Computed values

Calculations on Cs2Cd3Te4 (space group Ibam) with DFT-PBE yield a net magnetic moment μ of 0.00 μB/atom.
Calculations on Mg3TeS2 (space group Pnma) with DFT-r2SCAN yield a net magnetic moment μ of 0.00 μB/atom.
Calculations on KSr2Bi6 (space group Cmcm) with DFT-r2SCAN yield a net magnetic moment μ of 0.00 μB/atom.
Calculations on CaGdAlO4 (space group I4mm) with DFT-r2SCAN yield a net magnetic moment μ of 0.00 μB/atom.
With DFT-r2SCAN, we obtain for Sc5FeSb3 (space group P63/mcm) a net magnetic moment μ of 0.01 μB/atom.
With DFT-HSE06, we obtain for CuNi2O3 (space group C2/m) a net magnetic moment μ of 0.00 μB/atom.
With DFT-r2SCAN, we obtain for CsZn2AlTe4 (space group Cmc21) a net magnetic moment μ of 0.00 μB/atom.
With r2SCAN+U, we obtain for Ba6Co5NbO17 (space group P1) (remark: the magnetic order is undecided) a net magnetic moment μ of 0.28 μB/atom.